First-principles data

Compound & Symmetry & Case & Theory & Remark & Result \\
\hline
Mo$_3$VSe$_7$Te & P3m1, no. 156 & Sb$_{\mathrm{Se}}$ center (site 7 of 7), doped with 14.3% antimony & PBEsol+DMFT & - & maximum PM-phase persistent d-shell moment 0.682 μB; maximum instantaneous local moment of a d shell 1.919 μB \\
Ni2AuZn & Pmmn & (100) surface, 4.2 Å film & PBEsol+DMFT & - & maximum PM-phase persistent d-shell moment 0.422 μB; maximum instantaneous local moment of a d shell 0.991 μB; quasiparticle mass enhancement factor m*/m$_b$ 2.828 \\
MoSi$_3$C$_4$ & Pmm2, no. 25 & - & PBEsol+DMFT & - & maximum PM-phase persistent d-shell moment 0.371 μB; maximum instantaneous local moment of a d shell 1.798 μB \\
MoCrAs$_2$P$_2$ & Cm, no. 8 & - & PBEsol+DMFT & - & maximum PM-phase persistent d-shell moment 0.320 μB; maximum instantaneous local moment of a d shell 1.949 μB; quasiparticle mass enhancement factor m*/m$_b$ 1.228 \\
ScTiAg4 & P4/mmm & (101) surface, 12.8 Å film & PBEsol+DMFT & - & maximum PM-phase persistent d-shell moment 1.203 μB; maximum instantaneous local moment of a d shell 1.984 μB; quasiparticle mass enhancement factor m*/m$_b$ 1.782 \\
Heusler Co$_2$MnGa & Fm-3m, no. 225 & - & PBEsol+DMFT & - & maximum PM-phase persistent d-shell moment 3.296 μB; maximum instantaneous local moment of a d shell 3.507 μB \\
Ti2BrCl3I2 & Pm & - & PBEsol+DMFT & - & maximum PM-phase persistent d-shell moment 0.575 μB; maximum instantaneous local moment of a d shell 1.461 μB; quasiparticle mass enhancement factor m*/m$_b$ 1.648 \\
Cs2NaTiCl6 & Fm-3m & - & PBEsol+DMFT & - & maximum PM-phase persistent d-shell moment 0.995 μB; maximum instantaneous local moment of a d shell 1.377 μB \\
FeCo4Al3 & P4/mmm & neutral Fe vacancy, 32-atom cell & PBEsol+DMFT & - & maximum PM-phase persistent d-shell moment 2.497 μB; maximum instantaneous local moment of a d shell 2.732 μB \\
vanadium molybdenum tungsten oxide (V$_2$MoWO$_{10}$) & P-4, no. 81 & - & PBEsol+DMFT & - & maximum PM-phase persistent d-shell moment 0.891 μB; maximum instantaneous local moment of a d shell 1.599 μB \\
LaFe5Al7 & C2 & Pb substituting for Al (next to 7 Al, 6 Fe and 1 La), 1 in 14 & PBEsol+DMFT & - & maximum PM-phase persistent d-shell moment 1.685 μB; maximum instantaneous local moment of a d shell 2.262 μB \\
ruthenium copper oxide (Ru$_2$CuO$_6$) & P4$_2$/mnm, no. 136 & (100) facet, 4.5 Å thick & PBEsol+DMFT & - & maximum PM-phase persistent d-shell moment 0.505 μB; maximum instantaneous local moment of a d shell 1.672 μB; quasiparticle mass enhancement factor m*/m$_b$ 1.641 \\
tantalum vanadium nitride (Ta$_3$VN$_4$) & P-6m2, no. 187 & - & PBEsol+DMFT & - & maximum PM-phase persistent d-shell moment 0.000 μB; maximum instantaneous local moment of a d shell 1.684 μB; quasiparticle mass enhancement factor m*/m$_b$ 1.113 \\
niobium tungsten aluminum nitride (NbW$_3$Al$_2$N$_6$) & R3, no. 146 & - & PBEsol+DMFT & - & maximum PM-phase persistent d-shell moment 0.000 μB; maximum instantaneous local moment of a d shell 1.553 μB \\
copper bismuth oxide (Cu$_6$BiO$_8$) & Fm-3m, no. 225 & V$_{\mathrm{Cu}}$ (q = 0) center, supercell size: 30 atoms & PBEsol+DMFT & - & maximum PM-phase persistent d-shell moment 0.802 μB; maximum instantaneous local moment of a d shell 0.938 μB \\
magnesium cobalt nickel nitride (MgCoNi$_2$N) & P2/m, no. 10 & C$_{\mathrm{N}}$ center, 1-in-6 replacement & PBEsol+DMFT & - & maximum PM-phase persistent d-shell moment 0.825 μB; maximum instantaneous local moment of a d shell 1.533 μB \\
vanadium molybdenum tantalum sulfide (VMo$_2$TaS$_8$) & Imm2, no. 44 & Ta$_{\mathrm{Mo}}$ (q = 0) center, supercell size: 24 atoms & PBEsol+DMFT & - & maximum PM-phase persistent d-shell moment 0.776 μB; maximum instantaneous local moment of a d shell 1.901 μB \\
molybdenum chromium platinum nitride (Mo$_2$CrPtN) & P4/mmm, no. 123 & V$_{\mathrm{Mo}}$ (q = 0) center, supercell size: 30 atoms & PBEsol+DMFT & - & maximum PM-phase persistent d-shell moment 1.593 μB; maximum instantaneous local moment of a d shell 2.556 μB \\
ferric vanadate & Pnc2, no. 30 & Pb$_{\mathrm{Fe}}$ center, 1-in-4 replacement & PBEsol+DMFT & not the ground state & maximum PM-phase persistent d-shell moment 4.659 μB; maximum instantaneous local moment of a d shell 4.696 μB \\
yttrium iron carbide (YFeC) & P4$_2$/mmc, no. 131 & Sr$_{\mathrm{Y}}$ center, 1-in-8 replacement & PBEsol+DMFT & - & maximum PM-phase persistent d-shell moment 1.531 μB; maximum instantaneous local moment of a d shell 2.145 μB \\
WMo$_3$ intermetallic & Fm-3m, no. 225 & - & PBEsol+DMFT & - & maximum PM-phase persistent d-shell moment 0.078 μB; maximum instantaneous local moment of a d shell 1.744 μB \\
L10 CoNi & P4/mmm & - & PBEsol+DMFT & - & maximum PM-phase persistent d-shell moment 1.035 μB; maximum instantaneous local moment of a d shell 1.672 μB; quasiparticle mass enhancement factor m*/m$_b$ 2.456 \\
Mn3Fe8Si5 & Pm-3m & Ge substituting for Si (site 3 of 3), 10% Ge & PBEsol+DMFT & - & maximum PM-phase persistent d-shell moment 2.764 μB; maximum instantaneous local moment of a d shell 3.082 μB \\
L21 FeCo$_2$Ga & - & Re$_{\mathrm{Ga}}$ center, 1-in-8 replacement & PBEsol+DMFT & - & maximum PM-phase persistent d-shell moment 2.570 μB; maximum instantaneous local moment of a d shell 2.770 μB \\
nickel indium tin selenide (Ni$_3$InSnSe$_2$) & R-3m, no. 166 & Sn$_{\mathrm{In}}$ (q = 0) center, supercell size: 28 atoms & PBEsol+DMFT & - & maximum PM-phase persistent d-shell moment 0.081 μB; maximum instantaneous local moment of a d shell 0.980 μB \\
Zr$_2$FeAl$_3$ intermetallic & P6$_3$/mmc, no. 194 & - & PBEsol+DMFT & not the ground state & maximum PM-phase persistent d-shell moment 0.790 μB; maximum instantaneous local moment of a d shell 1.942 μB \\
Fe$_7$Co$_2$ intermetallic & P-3m1, no. 164 & - & PBEsol+DMFT & - & maximum PM-phase persistent d-shell moment 2.011 μB; maximum instantaneous local moment of a d shell 2.453 μB \\
hafnium zirconium titanium nitride (HfZr$_3$TiN$_5$) & I4mm, no. 107 & - & PBEsol+DMFT & - & maximum PM-phase persistent d-shell moment 0.147 μB; maximum instantaneous local moment of a d shell 1.441 μB \\
ruthenium(IV) oxide & P4$_2$/mnm, no. 136 & - & PBEsol+DMFT & - & maximum PM-phase persistent d-shell moment 0.668 μB; maximum instantaneous local moment of a d shell 1.667 μB \\
YHfCo$_4$ intermetallic & F-43m, no. 216 & - & PBEsol+DMFT & - & maximum PM-phase persistent d-shell moment 0.320 μB; maximum instantaneous local moment of a d shell 1.498 μB \\
barium lanthanum nickel arsenide (BaLaNi$_2$As$_2$) & P-3m1, no. 164 & - & PBEsol+DMFT & - & maximum PM-phase persistent d-shell moment 0.102 μB; maximum instantaneous local moment of a d shell 0.969 μB; quasiparticle mass enhancement factor m*/m$_b$ 1.364 \\
Ni6AgS8 & R-3 & - & PBEsol+DMFT & - & maximum PM-phase persistent d-shell moment 0.139 μB; maximum instantaneous local moment of a d shell 1.084 μB \\